First-principles data

When ZnTaSb2 (R3m) is calculated with PET-OMAD-S (machine-learned potential), the formation enthalpy is 0.58 eV per atom. When HfSiC$_{2}$ (P3m1, trigonal) is calculated with DFT (PBE) (remark: doubtful: it includes the strain energy of another functional's geometry), the formation enthalpy is -0.08 eV per atom.